crystal  case  method  remark  incremental reaction energy per added molecule (2.05 → 2.74 nm⁻², negative if exothermic) [eV]
hydroxylated α-Al2O3(1-102), with 4.1 terminal OH and 4.1 bridging OH per nm²  ordered monolayer of the aminosilane C12H29NSi (O-H* + R-SiMe2(NMe2) → O-SiMe2R* + HNMe2, R = octyl)  r²SCAN+rVV10 on rev-vdW-DF2 geometries  not checked against measurements; a small difference, which magnifies errors  -0.8